Crystal  Space group  Case  Functional  Remark  Defect formation energy [eV]
orthorhombic BiCuPd14  Amm2, orthorhombic  neutral antisite copper on the palladium sublattice (Cu_Pd) (site 6 of 7), 32-atom cell, from the pure elements  r2SCAN+SOC  doubtful: it includes the strain energy of another functional's geometry  0.11